Within rev-vdW-DF2, the band of the skeletal bend at N bonded to two C and Mo (mixed with the skeletal bend at Mo bonded to three N and Si; Mo-N stretch of N bonded to two C and Mo; one mode per cell) at the reacting site after the step Si-H* + Mo(NtBu)2(NMe2)2 → Si-Mo(NtBu)2(NMe2)* + HNMe2 on hydrogen-terminated silicon (100)-(2×1) with one hydrogen atom at each end of every dimer (simulation cell of 1.2 nm²) (remark: the product may have lower forms; less sure, as it couples to atoms that were held) is found to have a harmonic normal-mode frequency of 321 1/cm. The band of the Si-O stretch of OH bonded to Si (mixed with the motion of the slab's own bonds; the lower in wavenumber of 2 such; 2 modes per cell) at the reacting site before the step O-H* + O-HfBr3* → (O)2HfBr2* + HBr (earlier: HfBr4 binds at O-H and loses Br as HBr) on amorphous SiO2 with 4.1 OH per nm² (1.5 nm² cell) was studied in rev-vdW-DF2 (remark: such values missed their lab check in r2SCAN+rVV10; one small patch, and a learned potential made the glass), where its intensity-weighted mean harmonic frequency equals 945 1/cm. The band of the C-C stretch of CH bonded to two C and Rh (mixed with the skeletal bend at Rh bonded to two C and 9 Rh; the 2nd highest in wavenumber of 3 such; one mode per cell) at the reacting site after the step RuCp2 → Ru(C5H5)* + C5H5* on clean Rh(111) (simulation cell of 1.0 nm²) was studied in r²SCAN+rVV10 (remark: such values missed their lab check in r2SCAN+rVV10; the product may have lower forms), where its harmonic normal-mode frequency equals 990 1/cm and its harmonic wavenumber with deuterium substituted for hydrogen equals 954 1/cm. Interstitial H next to interstitial H in cubic Sc2O3 [Ia-3] (charge 0, C1 symmetry, local vibrational mode: the 2nd highest of 4, a rattling of H2 mixed with its rotation, which is far from harmonic) was studied in PBEsol at r²SCAN's lattice (remark: the structure may be metastable in r2SCAN), where its mode frequency (harmonic) equals 1065 1/cm. Within HSE06, Re on the Mo site adjacent to H at an interstitial site in molybdenite (MoS2) [P63/mmc, #194] (2H polytype, at the measured lattice, charge 0, Cs symmetry, local vibrational mode: the 3rd highest of 3, a bend or wag of H across its bond to S) is found to have a mode frequency (harmonic) of 737 1/cm. The band of the symmetric Ru-O stretch of O bonded to Ir and Ru (one mode per cell) at the reacting site after the step RuO4 → RuO3* + O* on clean Ir(111) (simulation cell of 1.0 nm²) was studied in r²SCAN+rVV10 (remark: such values missed their lab check in r2SCAN+rVV10; the product may have lower forms), where its harmonic normal-mode frequency equals 701 1/cm. Within rev-vdW-DF2, the band of the antisymmetric Si-Cl stretch of Cl bonded to Si (2 modes per cell) at the reacting site after the step O-H* + Si2Cl6 → O-Si(SiCl3)Cl2* + HCl (SiCl3 = trichlorosilyl) on hydroxylated m-HfO2(-111) (2.3 terminal OH and 2.3 μ-OH per nm²) (simulation cell of 1.3 nm²) (remark: such values missed their lab check in r2SCAN+rVV10; the product may have lower forms) is found to have an intensity-weighted mean harmonic frequency of 549 1/cm. The band of the symmetric N-H stretch of weakly hydrogen-bonded NH2 bonded to Si (one mode per cell) at the reacting site before the step N-H* + HfCl4 → N-HfCl3* + HCl on amorphous Si3N4 with 4.3 NH2 and 4.3 NH per nm² (1.2 nm² cell) was studied in rev-vdW-DF2 (remark: such values missed their lab check in r2SCAN+rVV10; one small patch, and a learned potential made the glass), where its harmonic normal-mode frequency equals 3337 1/cm. Within rev-vdW-DF2, the band of the bend of OH bonded to Zn (one mode per cell) at the reacting site after the step O-H* + HfCl4 → O-HfCl3* + HCl on hydroxylated (0001) face of wurtzite-phase ZnO with bridging OH at an areal density of 5.6 nm⁻² (simulation cell of 1.1 nm²) (remark: such values missed their lab check in r2SCAN+rVV10; the slab has an unscreened polarization field; the product may have lower forms) is found to have a harmonic normal-mode frequency of 718 1/cm. N on O's site next to a vacancy of O in cubic Y2O3 [Ia-3] (charge 0, C1 symmetry, local vibrational mode: the only one, mainly a stretch of Y-N) was studied in PBEsol at r²SCAN's lattice (remark: its lab check passed, but had no case like this; may lie within the host's longitudinal optical band), where its mode frequency (harmonic) equals 622 1/cm. Within r²SCAN, Be on the In site adjacent to O on the P site in zincblende InP [F-43m, #216] (charge 0, C3v symmetry, local vibrational mode: the highest of 8, 2-fold degenerate) is found to have a mode frequency (harmonic) of 557 1/cm and a harmonic frequency calculated in the 64-atom host supercell with one k-point of 554 1/cm. The band of the scissor of AsH2 bonded to Ge (one mode per cell) at the reacting site after the step AsH3(g) → AsH2* + H* (at the two atoms of one dimer (bare Ge and bare Ge)) on clean Ge(001)-2×1 (2.6 nm² cell) was studied in PBEsol (remark: the product may have lower forms), where its harmonic normal-mode frequency equals 930 1/cm.